Calculated properties

We ran LDA on MgGaAlSeS2Te (P1) (ε_biax = +1.6% in the (001) plane, all other strains zero) and found that its strain energy per atom is 3.501 meV per atom and its direction-averaged in-plane stress σ_ip (positive for tension) is 1.371 GPa.

We ran SevenNet-0 (machine-learned potential) on BaMgIn3 (I-4m2) (ε_biax = +1% in the (001) plane, all other strains zero) and found that its strain energy per atom is 1.356 meV per atom and its direction-averaged in-plane stress σ_ip (positive for tension) is 0.708 GPa.